First-principles data

- ditungsten carbide (P-31m, No. 162), V_W–Cl complex, Cl with 3 W and 5 C neighbors, host C shifted to off-lattice positions: PBEsol on rescaled r²SCAN geometries (remark: not checked against measurements) binding energy E<sub>b</sub> between the vacancy and the Cl interstitial (zero-point vibrations omitted, positive if binding is favourable) 4.01 eV, trapping energy of interstitial chlorine at the vacancy (positive if trapping is favourable, including r2SCAN zero-point energy) 4.00 eV